Within sX-LDA, Ge<sub>5</sub>Sn<sub>2</sub>Te<sub>7</sub> [R-3m] is found to have a computed band gap of 0.3 eV.
AlPZr<sub>3</sub> [Cmcm] was studied in HSEsol, where its computed band gap equals 0.0 eV.
Within LDA (VWN), CoIrNiV [Pmmm] is found to have a computed band gap of 0.0 eV.
Experimentally, unstrained Bi2Te3 (R-3m) has a band gap of 0.15 eV (0 K). Bi2Te3 [P-3m1] (+2% biaxial strain in the (0001) plane) was studied in PBE0, where its computed band gap equals 1.5 eV.
AlV<sub>5</sub> [C2/m] was studied in DFT (r2SCAN), where its computed band gap equals 0.0 eV.
Within SG4, CCoGeSc<sub>2</sub> [C2/m] is found to have a computed band gap of 0.0 eV.
Cd<sub>4</sub>OS<sub>3</sub> [Pmn2<sub>1</sub>] (+1.5% uniaxial strain along [100]) was studied in LC-ωPBE, where its computed band gap equals 6.7 eV.
Cd<sub>5</sub>Se<sub>3</sub>Te<sub>4</sub>Zn<sub>2</sub> [Imm2] (on the lattice of Pb5Zn2Se3Te4) was studied in hybrid DFT (HSE06), where its computed band gap equals 0.0 eV.
Within SCC-DFTB+LJ (tight binding), C28H30O2S2 [P-1] (at 4 GPa) is found to have a computed band gap of 1.4 eV.
Within DFT (r2SCAN), Ag<sub>3</sub>Ba<sub>3</sub>Cd<sub>2</sub>Ge<sub>6</sub>In [F222] is found to have a computed band gap of 0.0 eV.
Hf<sub>5</sub>N<sub>8</sub>Zr<sub>3</sub> [P2/m] (-2.25% biaxial strain in the (001) plane) was studied in DFT (r2SCAN), where its computed band gap equals 0.0 eV.
RuRh3Co2 [P3m1] was studied in PBEsol+DMFT, where its computed band gap equals 0.0 eV.
Within rev-vdW-DF2, Al<sub>3</sub>As<sub>2</sub>GaP<sub>2</sub> [Pm] (-1.5% uniaxial strain along [010]) is found to have a computed band gap of 1.4 eV.
Pb2TiTaO6 [P4/mmm] was studied in hybrid DFT (HSE06), where its computed band gap equals 0.0 eV.
Within DD-RSH-CAM, C<sub>6</sub>H<sub>2</sub>Br<sub>4</sub> [P2<sub>1</sub>/c] is found to have a computed band gap of 5.7 eV.
Within r2SCAN+rVV10, C<sub>6</sub>H<sub>10</sub>BrNO<sub>2</sub> [P-1] is found to have a computed band gap of 4.9 eV.